First-principles data

Compound & Symmetry & Functional & K$_0$ [GPa] \\
\hline
La$_6$S$_8$Y & Fm$\bar{3}$m & r²SCAN+rVV10 & 76 \\
Rh$_3$Si$_5$Tb$_2$ & C2/c & r²SCAN & 158 \\
MgPrSn & I4/mmm & r²SCAN & 56 \\
palladium diarsenide & C2/c & r²SCAN & 89 \\
Y3RhPt2Zn2In & Amm2 & r²SCAN & 108 \\
HfNZr$_2$ & Cmc2$_1$ & r²SCAN & 139 \\
Mg$_2$Sr$_3$Zn$_7$ & R$\bar{3}$m & r²SCAN & 45 \\
ordered Sr$_2$Ga$_{0.5}$Al$_{0.5}$ & P4/mmm & r²SCAN & 21 \\
Ca$_2$GaGe & P2$_1$/m & r²SCAN & 47 \\
Au$_6$Ba$_2$Si$_3$ & P$\bar{6}$2m & r²SCAN & 76 \\
AgCeMg & P$\bar{6}$2m & r²SCAN & 50 \\
Y8CoIr2 & C2/m & r²SCAN & 57 \\
Y3Mg7 & C2/m & r²SCAN & 42 \\
Pt$_3$Sc$_2$Ti & Immm & r²SCAN & 156 \\
C$_{18}$H$_{20}$Cl$_6$N$_2$Si$_2$ & P$\bar{1}$ & r²SCAN+rVV10 & 10 \\
AuCaGeZn$_2$ & I4mm & r²SCAN & 79 \\
Ni2P2O7 & C2/m & r²SCAN+U & 150 \\
Co$_2$GaTa & Fm$\bar{3}$m & r²SCAN & 219 \\
CuO$_4$Ru & Pnc2 & r²SCAN & 192 \\
CNb$_2$Se & P6$_3$/mmc & r²SCAN & 164 \\
BaO$_6$PdPt & P312 & r²SCAN & 94 \\
Zn$_3$Zr$_2$ & P4/mbm & r²SCAN & 113 \\
HfRh$_2$Si & Cmcm & r²SCAN & 218 \\
BaBr$_2$HgO$_2$Pb & Cm & r²SCAN+rVV10 & 39 \\